Calculated properties

1. monoclinic AgAlBNaS₄ (space group C2): r²SCAN absorption edge at α = 10 μm⁻¹ 3.553 eV, R at 589 nm 17.64 %, real refractive index (589 nm) 2.448, 589 nm extinction coefficient 0.000, real refractive index (193 nm) 2.335, 193 nm extinction coefficient 1.486
2. triclinic ordered Sn₀.₅Ge₀.₅SeTe (space group P1): GW (G0W0 from r2SCAN) absorption edge at α = 10 μm⁻¹ 2.015 eV, R at 589 nm 39.20 %, real refractive index (589 nm) 4.236, 589 nm extinction coefficient 0.674, real refractive index (193 nm) 1.788, 193 nm extinction coefficient 2.297
3. orthorhombic Ga₂GeMgN₄ (space group Amm2): LC-ωPBE absorption edge at α = 10 μm⁻¹ 7.906 eV, R at 589 nm 8.933 %, real refractive index (589 nm) 1.853, 589 nm extinction coefficient 0.000, real refractive index (193 nm) 2.029, 193 nm extinction coefficient 0.000
4. orthorhombic AgAuBa₂Te₆Y₂ (space group Amm2): GGA-PBEsol absorption edge at α = 10 μm⁻¹ 2.075 eV, R at 589 nm 37.50 %, real refractive index (589 nm) 4.097, 589 nm extinction coefficient 0.491, real refractive index (193 nm) 1.478, 193 nm extinction coefficient 1.940
5. orthorhombic GaInS₃ (space group Cmc2₁): rev-vdW-DF2 absorption edge at α = 10 μm⁻¹ 2.653 eV, R at 589 nm 27.18 %, real refractive index (589 nm) 3.168, 589 nm extinction coefficient 0.170, real refractive index (193 nm) 2.285, 193 nm extinction coefficient 2.049
6. orthorhombic NSi (space group Pnnm): r2SCAN0 absorption edge at α = 10 μm⁻¹ 5.156 eV, R at 589 nm 12.41 %, real refractive index (589 nm) 2.088, 589 nm extinction coefficient 0.000, real refractive index (193 nm) 2.533, 193 nm extinction coefficient 1.005 [lab value: NSi (phase not stated): refractive index = 2.2 (at 1550 nm, LPCVD film, nominal composition)]
7. monoclinic Au₂O₃Si (space group Cc): GW (G0W0 from PBEsol) absorption edge at α = 10 μm⁻¹ 3.908 eV, R at 589 nm 14.96 %, real refractive index (589 nm) 2.261, 589 nm extinction coefficient 0.000, real refractive index (193 nm) 2.007, 193 nm extinction coefficient 1.009
8. α-PbO2-type GeO₂: LAK absorption edge at α = 10 μm⁻¹ 5.797 eV, R at 589 nm 10.47 %, real refractive index (589 nm) 1.957, 589 nm extinction coefficient 0.000, real refractive index (193 nm) 2.222, 193 nm extinction coefficient 0.258 [lab value: GeO2 (amorphous): refractive index = 1.603 (at 656 nm)]
9. Mg3SnSTe2Se (space group Cm): OFR2 absorption edge at α = 10 μm⁻¹ 1.857 eV, R at 589 nm 41.10 %, real refractive index (589 nm) 4.125, 589 nm extinction coefficient 1.321, real refractive index (193 nm) 1.701, 193 nm extinction coefficient 2.283
10. cubic ordered RbCd₀.₅Zn₀.₅F₃ (space group Fm3̄m), Hg_{Cd} center, substitution level 1/4: r²SCAN absorption edge at α = 10 μm⁻¹ 5.171 eV, R at 589 nm 4.701 %, real refractive index (589 nm) 1.554, 589 nm extinction coefficient 0.000, real refractive index (193 nm) 1.726, 193 nm extinction coefficient 0.114
11. Cu2ZnGa2Se3S2 (space group Cm): HSE absorption edge at α = 10 μm⁻¹ 2.694 eV, R at 589 nm 24.08 %, real refractive index (589 nm) 2.916, 589 nm extinction coefficient 0.172, real refractive index (193 nm) 2.623, 193 nm extinction coefficient 1.479
12. orthorhombic FHMg₄N₂ (space group Imma): SCAN+rVV10 absorption edge at α = 10 μm⁻¹ 4.079 eV, R at 589 nm 13.34 %, real refractive index (589 nm) 2.149, 589 nm extinction coefficient 0.061, real refractive index (193 nm) 1.893, 193 nm extinction coefficient 1.088
13. triclinic AlGa₂In₃N₆ (space group P1): r²SCAN absorption edge at α = 10 μm⁻¹ 2.822 eV, R at 589 nm 19.37 %, real refractive index (589 nm) 2.531, 589 nm extinction coefficient 0.294, real refractive index (193 nm) 2.411, 193 nm extinction coefficient 1.186
14. tetragonal AlPt₂SbTi₂ (space group I4̄2d): r²SCAN absorption edge at α = 10 μm⁻¹ 1.584 eV, R at 589 nm 57.10 %, real refractive index (589 nm) 5.177, 589 nm extinction coefficient 3.180, real refractive index (193 nm) 1.782, 193 nm extinction coefficient 2.374
15. triclinic ordered Cu₂GeTe₁.₅Se₁.₅ (space group P1): r²SCAN absorption edge at α = 10 μm⁻¹ 1.011 eV, R at 589 nm 35.61 %, real refractive index (589 nm) 3.230, 589 nm extinction coefficient 1.474, real refractive index (193 nm) 2.046, 193 nm extinction coefficient 1.926
16. LiAlSnSe4 (space group Imma): Hartree-Fock absorption edge at α = 10 μm⁻¹ 6.650 eV, R at 589 nm 12.48 %, real refractive index (589 nm) 2.093, 589 nm extinction coefficient 0.000, real refractive index (193 nm) 2.568, 193 nm extinction coefficient 0.006
17. triclinic AsCdO₅Sb (space group P1̄): GGA-PBEsol absorption edge at α = 10 μm⁻¹ 3.365 eV, R at 589 nm 15.92 %, real refractive index (589 nm) 2.328, 589 nm extinction coefficient 0.000, real refractive index (193 nm) 1.835, 193 nm extinction coefficient 1.088
18. In2Ga2Te5S (space group Cm): HSE06+D3(BJ) absorption edge at α = 10 μm⁻¹ 2.009 eV, R at 589 nm 35.09 %, real refractive index (589 nm) 3.809, 589 nm extinction coefficient 0.588, real refractive index (193 nm) 1.680, 193 nm extinction coefficient 2.405
19. cubic Ba₃O₅Si (space group P4̄3m): r²SCAN absorption edge at α = 10 μm⁻¹ 5.407 eV, R at 589 nm 9.301 %, real refractive index (589 nm) 1.878, 589 nm extinction coefficient 0.000, real refractive index (193 nm) 2.115, 193 nm extinction coefficient 0.392
20. tetragonal AgH₄NS₄W (space group I4̄): TASK absorption edge at α = 10 μm⁻¹ 2.452 eV, R at 589 nm 21.84 %, real refractive index (589 nm) 2.755, 589 nm extinction coefficient 0.000, real refractive index (193 nm) 1.999, 193 nm extinction coefficient 1.235
21. monoclinic BaS₃Si (space group C2/m): GGA-PBEsol absorption edge at α = 10 μm⁻¹ 3.417 eV, R at 589 nm 20.15 %, real refractive index (589 nm) 2.629, 589 nm extinction coefficient 0.000, real refractive index (193 nm) 2.508, 193 nm extinction coefficient 1.793
22. orthorhombic Ca₃Mo₂O₁₀Pb (space group Pmm2): r2SCAN+rVV10 absorption edge at α = 10 μm⁻¹ 3.095 eV, R at 589 nm 13.87 %, real refractive index (589 nm) 2.187, 589 nm extinction coefficient 0.000, real refractive index (193 nm) 2.029, 193 nm extinction coefficient 0.878
23. monoclinic ordered In₀.₁Ga₀.₁Al₀.₈As₀.₄Sb₀.₆ (space group Pm): HSE absorption edge at α = 10 μm⁻¹ 2.595 eV, R at 589 nm 32.05 %, real refractive index (589 nm) 3.604, 589 nm extinction coefficient 0.128, real refractive index (193 nm) 1.141, 193 nm extinction coefficient 2.582
24. cubic KO₃Ta (space group Pm3̄m): revTPSS absorption edge at α = 10 μm⁻¹ 2.989 eV, R at 589 nm 18.78 %, real refractive index (589 nm) 2.530, 589 nm extinction coefficient 0.000, real refractive index (193 nm) 0.794, 193 nm extinction coefficient 1.463 [lab value: refractive index = 2.24 (cubic perovskite, at 633 nm, 298 K)]